Computed values

r2SCAN predicts that an O atom (bonded to 2 In and 2 Zn; 2.63 Å from the defect) at an O vacancy holding two H (charge +2; as one H on metal and a hydroxyl; the missing O was bonded to 2 In and 2 Zn; nearest metals In at 2.1 Å, In at 2.1 Å, Zn at 2.2 Å, Zn at 2.5 Å and Ga at 3.4 Å) in amorphous InGaZnO4 quenched at 3 K/ps (remark: not checked against measurements; a learned potential made the glass; without the cell's charged background, about 0.2 eV higher per unit of positive charge; with the core hole its sign may differ) has a ΔE_B(O 1s, initial state) with respect to the pristine-film O average of 0.43 eV and a change in the atom's initial-state O 1s binding energy on introducing the defect of 0.35 eV.
r2SCAN predicts that an O atom (bonded to 1 In and 2 Ga; 3.62 Å from the defect) at an O vacancy (charge +2; the missing O was bonded to 1 In, 1 Ga and 1 Zn; nearest metals In at 2.1 Å, Ga at 2.1 Å, Zn at 2.4 Å, In at 3.2 Å and Ga at 3.3 Å) in amorphous multicomponent oxide with In, Ga and Zn cations in a mole ratio of 3:1:1 (remark: not checked against measurements; a learned potential made the glass; without the cell's charged background, about 0.2 eV higher per unit of positive charge; with the core hole its sign may differ) has a ΔE_B(O 1s, initial state) with respect to the pristine-film O average of 0.41 eV and a change in the atom's initial-state O 1s binding energy on introducing the defect of 0.15 eV.
r2SCAN gives an O atom (bonded to 2 In and 2 Zn; 3.45 Å from the defect) at interstitial H (charge -1; as a hydroxyl; nearest metals Zn at 2.2 Å, In at 2.4 Å, In at 2.5 Å, In at 2.7 Å and In at 3.1 Å) in a-In-Zn-O (cation ratio In:Zn = 5:1) (remark: not checked against measurements; a learned potential made the glass; the structure isn't a minimum in HSE06; it may ionize in a larger cell; metals trap two of the electrons, and in HSE06 such forms are almost never as stable as charge +1; includes a lasting rearrangement of the glass; without the cell's charged background, about 0.2 eV higher per unit of positive charge; with the core hole its sign may differ) a ΔE_B(O 1s, initial state) with respect to the pristine-film O average of 0.34 eV and a change in the atom's initial-state O 1s binding energy on introducing the defect of 0.24 eV.
r2SCAN gives an O atom (bonded to 1 In and 2 Ga; 3.47 Å from the defect) at an O vacancy (charge +2; the missing O was bonded to 1 In and 2 Ga; nearest metals Ga at 1.9 Å, Ga at 2.3 Å, In at 2.5 Å, In at 3.0 Å and Ga at 3.2 Å) in amorphous multicomponent oxide with In, Ga and Zn cations in a mole ratio of 2:3:1 (remark: not checked against measurements; a learned potential made the glass; without the cell's charged background, about 0.2 eV higher per unit of positive charge; with the core hole its sign may differ) a ΔE_B(O 1s, initial state) with respect to the pristine-film O average of 0.00 eV and a change in the atom's initial-state O 1s binding energy on introducing the defect of 0.38 eV.
r2SCAN predicts that an O atom (bonded to 3 Ga; 2.59 Å from the defect) at an O vacancy holding one H (charge -1; as H on metal; the missing O was bonded to 1 In and 2 Ga; nearest metals Ga at 1.6 Å, In at 1.7 Å, Ga at 2.1 Å, Ga at 3.2 Å and Ga at 3.8 Å) in a-In-Ga-O (cation ratio In:Ga = 1:2) (remark: not checked against measurements; a learned potential made the glass; metals trap two of the electrons, and in HSE06 such forms are almost never as stable as charge +1; without the cell's charged background, about 0.2 eV higher per unit of positive charge; with the core hole its sign may differ) has a ΔE_B(O 1s, initial state) with respect to the pristine-film O average of -0.01 eV and a change in the atom's initial-state O 1s binding energy on introducing the defect of -0.06 eV.
r2SCAN gives an O atom (bonded to 2 In and 1 Ga; 3.06 Å from the defect) at an O vacancy holding one H (charge +1; as H on metal; the missing O was bonded to 4 In; nearest metals In at 2.2 Å, In at 2.2 Å, In at 2.5 Å, In at 2.6 Å and Ga at 3.6 Å) in a-In-Ga-O (cation ratio In:Ga = 2:1) (remark: not checked against measurements; a learned potential made the glass; without the cell's charged background, about 0.2 eV higher per unit of positive charge; with the core hole its sign may differ) a ΔE_B(O 1s, initial state) with respect to the pristine-film O average of -0.17 eV and a change in the atom's initial-state O 1s binding energy on introducing the defect of 0.03 eV.
r2SCAN predicts that an O atom (bonded to 1 In, 1 Ga and 1 Zn; 3.30 Å from the defect) at interstitial H (charge -1; as a hydroxyl; nearest metals Ga at 2.3 Å, Ga at 2.4 Å, In at 2.5 Å, Ga at 2.6 Å and In at 2.9 Å) in amorphous multicomponent oxide with In, Ga and Zn cations in a mole ratio of 1:2:1 (remark: not checked against measurements; a learned potential made the glass; metals trap two of the electrons, and in HSE06 such forms are almost never as stable as charge +1; includes a lasting rearrangement of the glass; without the cell's charged background, about 0.2 eV higher per unit of positive charge; with the core hole its sign may differ) has a ΔE_B(O 1s, initial state) with respect to the pristine-film O average of 0.35 eV and a change in the atom's initial-state O 1s binding energy on introducing the defect of 0.10 eV.
r2SCAN predicts that an O atom (bonded to 2 Ga and 1 Zn; 2.89 Å from the defect) at an O vacancy (charge 0; the missing O was bonded to 1 In and 2 Ga; nearest metals Ga at 1.5 Å, In at 1.9 Å, Ga at 2.2 Å, Ga at 3.4 Å and Ga at 3.5 Å) in amorphous multicomponent oxide with In, Ga and Zn cations in a mole ratio of 3:2:1 (remark: not checked against measurements; a learned potential made the glass; with the core hole its sign may differ) has a ΔE_B(O 1s, initial state) with respect to the pristine-film O average of 0.00 eV and a change in the atom's initial-state O 1s binding energy on introducing the defect of -0.06 eV.
r2SCAN predicts that an O atom (bonded to 2 In and 2 Zn; 2.87 Å from the defect) at interstitial H (charge -1; as a hydroxyl; nearest metals Zn at 2.5 Å, Zn at 2.6 Å, In at 2.7 Å, In at 2.8 Å and In at 2.9 Å) in a-In-Zn-O (cation ratio In:Zn = 2:1) (remark: not checked against measurements; a learned potential made the glass; metals trap two of the electrons, and in HSE06 such forms are almost never as stable as charge +1; includes a lasting rearrangement of the glass; without the cell's charged background, about 0.2 eV higher per unit of positive charge; with the core hole its sign may differ) has a ΔE_B(O 1s, initial state) with respect to the pristine-film O average of 0.13 eV and a change in the atom's initial-state O 1s binding energy on introducing the defect of -0.07 eV.
r2SCAN predicts that an O atom (bonded to 1 Ga and 3 Zn; 3.21 Å from the defect) at an O vacancy (charge +2; the missing O was bonded to 4 Zn; nearest metals Zn at 2.0 Å, Zn at 2.2 Å, Zn at 2.6 Å, Zn at 2.9 Å and Zn at 3.3 Å) in a-Ga-Zn-O (cation ratio Ga:Zn = 1:5) (remark: not checked against measurements; a learned potential made the glass; without the cell's charged background, about 0.2 eV higher per unit of positive charge; with the core hole its sign may differ) has a ΔE_B(O 1s, initial state) with respect to the pristine-film O average of 0.13 eV and a change in the atom's initial-state O 1s binding energy on introducing the defect of 0.26 eV.
r2SCAN gives an O atom (bonded to 3 Ga; 3.95 Å from the defect) at an O vacancy holding one H (charge +1; as H on metal; the missing O was bonded to 3 Ga; nearest metals Ga at 1.9 Å, Ga at 2.1 Å, Ga at 2.1 Å, Ga at 3.0 Å and Ga at 3.2 Å) in amorphous Ga2O3 (remark: not checked against measurements; a learned potential made the glass; without the cell's charged background, about 0.2 eV higher per unit of positive charge; with the core hole its sign may differ) a ΔE_B(O 1s, initial state) with respect to the pristine-film O average of 0.05 eV and a change in the atom's initial-state O 1s binding energy on introducing the defect of 0.33 eV.
r2SCAN gives an O atom (neighbours Ga at 1.78 Å (which has 4 O), Ga at 1.83 Å (6 O); 3.28 Å from the defect) at an O vacancy holding one H (charge +1; as H on metal; the missing O was bonded to 3 Ga; nearest metals Ga at 1.6 Å, Ga at 1.9 Å, Ga at 3.0 Å, Ga at 3.2 Å and Ga at 3.6 Å) in a-Ga-Zn-O (cation ratio Ga:Zn = 5:1) (remark: not checked against measurements; a learned potential made the glass; includes a lasting rearrangement of the glass; without the cell's charged background, about 0.2 eV higher per unit of positive charge; with the core hole its sign may differ) a ΔE_B(O 1s, initial state) with respect to the pristine-film O average of -1.22 eV and a change in the atom's initial-state O 1s binding energy on introducing the defect of -1.24 eV.
r2SCAN predicts that an O atom (bonded to 1 Ga and 3 Zn; 3.24 Å from the defect) at an O vacancy holding one H (charge -1; as H on metal; the missing O was bonded to 1 Ga and 2 Zn; nearest metals Zn at 1.5 Å, Zn at 2.1 Å, Ga at 2.7 Å, Ga at 2.9 Å and Ga at 3.4 Å) in a-Ga-Zn-O (cation ratio Ga:Zn = 1:1) (remark: not checked against measurements; a learned potential made the glass; metals trap two of the electrons; without the cell's charged background, about 0.2 eV higher per unit of positive charge; with the core hole its sign may differ) has a ΔE_B(O 1s, initial state) with respect to the pristine-film O average of 0.40 eV and a change in the atom's initial-state O 1s binding energy on introducing the defect of -0.20 eV.
r2SCAN predicts that an O atom (neighbours Ga at 1.83 Å (which has 5 O), Ga at 1.92 Å (4 O), Zn at 1.99 Å (5 O); 2.48 Å from the defect) at interstitial H (charge -1; as H on metal; nearest metals Ga at 1.7 Å, Ga at 1.8 Å, Zn at 2.7 Å, Zn at 3.0 Å and Ga at 3.1 Å) in a-Ga-Zn-O (cation ratio Ga:Zn = 2:1) (remark: not checked against measurements; a learned potential made the glass; usually not the lowest form at this charge; without the cell's charged background, about 0.2 eV higher per unit of positive charge; with the core hole its sign may differ) has a ΔE_B(O 1s, initial state) with respect to the pristine-film O average of -0.68 eV and a change in the atom's initial-state O 1s binding energy on introducing the defect of -1.10 eV.
r2SCAN predicts that an O atom (bonded to 4 Zn; 2.53 Å from the defect) at interstitial H (charge +1; as a hydroxyl; nearest metals Zn at 2.4 Å, Zn at 2.4 Å, Zn at 2.4 Å, Ga at 2.6 Å and Zn at 2.8 Å) in a-Ga-Zn-O (cation ratio Ga:Zn = 1:2) (remark: not checked against measurements; a learned potential made the glass; includes a lasting rearrangement of the glass; without the cell's charged background, about 0.2 eV higher per unit of positive charge; with the core hole its sign may differ) has a ΔE_B(O 1s, initial state) with respect to the pristine-film O average of -0.65 eV and a change in the atom's initial-state O 1s binding energy on introducing the defect of -0.48 eV.
r2SCAN predicts that an O atom (neighbours Ga at 1.83 Å (which has 5 O), Zn at 1.83 Å (4 O), Ga at 1.92 Å (3 O); 2.42 Å from the defect) at an O vacancy holding one H (charge -1; as H on metal; the missing O was bonded to 2 Ga and 1 Zn; nearest metals Ga at 1.5 Å, Ga at 1.5 Å, Zn at 2.1 Å, Zn at 3.5 Å and Zn at 3.6 Å) in amorphous In-Ga-Zn oxide (In:Ga:Zn = 1:4:1) (remark: not checked against measurements; a learned potential made the glass; metals trap two of the electrons, and in HSE06 such forms are almost never as stable as charge +1; without the cell's charged background, about 0.2 eV higher per unit of positive charge; with the core hole its sign may differ) has a ΔE_B(O 1s, initial state) with respect to the pristine-film O average of -0.55 eV and a change in the atom's initial-state O 1s binding energy on introducing the defect of -0.56 eV.
r2SCAN gives an O atom (bonded to 3 Ga; 3.85 Å from the defect) at interstitial H (charge +1; as a hydroxyl; nearest metals Ga at 2.5 Å, In at 2.6 Å, Ga at 2.6 Å, Ga at 2.7 Å and In at 2.8 Å) in amorphous In-Ga oxide (In:Ga = 1:5) (remark: not checked against measurements; a learned potential made the glass; without the cell's charged background, about 0.2 eV higher per unit of positive charge; with the core hole its sign may differ) a ΔE_B(O 1s, initial state) with respect to the pristine-film O average of 0.91 eV and a change in the atom's initial-state O 1s binding energy on introducing the defect of 0.15 eV.
r2SCAN gives an O atom (bonded to 2 In and 1 Zn; to 3 In and 1 Zn without the defect; 2.20 Å from the defect) at interstitial H (charge -1; as H on metal; nearest metals In at 1.8 Å, In at 1.9 Å, In at 2.8 Å, Ga at 3.1 Å and In at 3.5 Å) in amorphous In-Ga-Zn oxide (In:Ga:Zn = 5:1:6) (remark: not checked against measurements; a learned potential made the glass; usually not the lowest form at this charge; includes a lasting rearrangement of the glass; without the cell's charged background, about 0.2 eV higher per unit of positive charge; with the core hole its sign may differ) a ΔE_B(O 1s, initial state) with respect to the pristine-film O average of -0.47 eV and a change in the atom's initial-state O 1s binding energy on introducing the defect of -0.55 eV.